When an O atom (bonded to 1 In, 1 Ga and 1 Zn; 3.17 Å from the defect) at an O vacancy holding two H (charge +2; as one H on metal and a hydroxyl; the missing O was bonded to 2 In and 1 Ga; nearest metals Ga at 1.7 Å, In at 2.0 Å, In at 2.4 Å, Ga at 3.3 Å and Zn at 3.8 Å) in low-density a-InGaZnO4 (ρ = 4.75 g/cm³) is calculated with r²SCAN (remark: such values missed their lab check; a learned potential made the glass), the quadrupole coupling C_Q of ¹⁷O is 5.03 MHz and the field-gradient asymmetry η is 0.88.